Calculated properties

Li2NaH3N2 (Pm, no. 6), C-on-N substitution (4-fold site), 1 of 8 replaced
functional: hybrid DFT (HSE06)
a-axis length: 3.561 Å
cell length b: 3.584 Å
lattice parameter c: 5.868 Å
mean distance between the dopant and its 2 nearest neighbours: 1.107 Å
change in average atomic volume: 1.737 %

V2Se3 (Cm, no. 8), Mn-on-vanadium substitution (site 2 of 3), 1 of 12 replaced
functional: DFT (r2SCAN)
a-axis length: 6.275 Å
cell length b: 10.86 Å
lattice parameter c: 6.547 Å
mean distance between the dopant and its 9 nearest neighbours: 2.982 Å
change in average atomic volume: 9.925 %

ZnCaBaSe3 (Cmcm, no. 63), Na-on-Ca substitution, 1 of 6 replaced
functional: DFT (r2SCAN)
a-axis length: 4.231 Å
cell length b: 14.25 Å
lattice parameter c: 11.05 Å
mean distance between the dopant and its 6 nearest neighbours: 2.979 Å
change in average atomic volume: 0.369 %

Ga5Al3N6P2 (Cm), B substituting for Al (site 3 of 3), 1 in 6
functional: DFT (r2SCAN)
a-axis length: 12.36 Å
cell length b: 3.291 Å
lattice parameter c: 11.40 Å
mean distance between the dopant and its 3 nearest neighbours: 1.702 Å
change in average atomic volume: -2.756 %

AlVO4 (aluminium vanadate) (Pnc2, no. 30)
functional: hybrid DFT (HSE06)
a-axis length: 4.649 Å
cell length b: 4.334 Å
lattice parameter c: 5.448 Å

reidite (zirconium silicate), B-on-Si substitution, 1 of 10 replaced
functional: DFT (r2SCAN)
a-axis length: 4.718 Å
lattice parameter c: 10.53 Å
mean distance between the dopant and its 4 nearest neighbours: 1.503 Å
change in average atomic volume: -0.844 %

PdHfSi (Pnma, no. 62), Ta-on-Hf substitution, 1 of 16 replaced
functional: DFT (r2SCAN)
a-axis length: 6.555 Å
cell length b: 3.867 Å
lattice parameter c: 7.550 Å
mean distance between the dopant and its 15 nearest neighbours: 3.015 Å
change in average atomic volume: -0.479 %

BaSr2Zn (P4mm)
functional: DFT (r2SCAN)
a-axis length: 4.101 Å
lattice parameter c: 10.54 Å
D_calc: 3.539 g/cm^3
⟨d_NN⟩: 3.602 Å
min. internuclear distance: 3.388 Å